Cu3Ti-type Cu₃Sn, (100) surface, 8.5 Å thick by DFT (PBE) (remark: doubtful: it includes the strain energy of another functional's geometry) -> surface energy per unit area 0.77 J m⁻²
hexagonal ZrMoP₂ (space group P6̄m2), (112̄0) surface, 6.6 Å thick by DFT (PBEsol) -> DOS within ~0.2 eV of E_F 0.722 states/eV per atom
SiC (space group Cmc21), under -1% of biaxial strain in the (10-10) plane by DFT (PBEsol) -> lattice parameter a 3.053 angstrom, b-axis length 5.362 angstrom, lattice parameter c 9.993 angstrom
tetragonal In₂AlP₃ (space group I4̄m2) by LAK -> calculated E_gap 2.28 eV
rhombohedral ordered SnS₀.₅Se₀.₅ (space group R3̄m), (112̄0) surface, 4.1 Å thick by DFT (PBEsol) -> ionisation energy 4.86 eV
tetragonal ordered Cd₀.₅Hg₀.₅Te (space group P4̄m2) by WC (remark: doubtful: it includes the strain energy of another functional's geometry) -> excess enthalpy over a mechanical mixture of F4̄3m CdTe and F4̄3m HgTe 4.549 meV per atom
triclinic TaWSi₄ (space group P1̄) by r2SCAN meta-GGA -> θ_D from elastic constants 593.0 K
orthorhombic PtGe₂ (space group Pnnm), (100) surface, 14.4 Å thick by DFT (PBE) (remark: doubtful: it includes the strain energy of another functional's geometry) -> surface energy per unit area 1.40 J m⁻²